Computed values

Compound; Symmetry; Method; Magnetic moment [μB/atom]
AuPtTe2; R3m, no. 160; r2SCAN+D4; 0.00